Simulation summary

Crystal & Space group & Functional & Static permittivity \\
\hline
zinc selenite & Pnma & DFT-HSE06 & 17 \\